Computed values

reaction Mo((CH3)3CN)2(N(CH3)2)2(g) + NH3(g) → Mo(s) + 5 HCN(g) + 7 CH4(g) | ωB97M(2) with measured sublimation enthalpies (remark: the same calculation in ωB97M-V missed its lab check) | ΔH$_{rxn}$(298 K) 3.10 eV
the reaction Co(Me-amd)2(g) + 2 SiH3CH3(g) → CoSi2(s) + 2 CH3NC(CH3)NCH2(g) + C2H4(g) + 5 H2(g), Me-amd: N,N'-dimethylacetamidinate | ωB97M(2) with measured sublimation enthalpies and rev-vdW-DF2's formation energy of the solid (remark: the same calculation in ωB97M-V missed its lab check) | ΔH$_{rxn}$(298 K) 1.75 eV
reaction Ru(acac)3(g) + 57/4 O2(g) → Ru(s) + 9 CO2(g) + 6 CO(g) + 21/2 H2O(g), acac: acetylacetonate | ωB97M(2) with measured sublimation enthalpies (remark: the same calculation in ωB97M-V missed its lab check) | ΔH$_{rxn}$(298 K) -57.44 eV
reaction CoH(PF3)4(g) + 1/2 AlCl3(g) → Co(s) + 1/2 AlCl(g) + 4 PF3(g) + HCl(g) | ωB97M(2) with measured sublimation enthalpies (remark: the same calculation in ωB97M-V missed its lab check) | ΔH$_{rxn}$(298 K) 5.81 eV